Simulation summary

## Mn at the symmetric tilt GB in hcp Ru with boundary plane (10-11) and tilt axis [1-210], substitutional at Ru site, 1.52 solute atoms/nm²
DFT (r2SCAN) results
shortest Mn-Ru distance: 2.51 Å
Bader charge of the Mn solute: 0.66 e
expansion normal to the boundary, relative to the clean one: -0.01 Å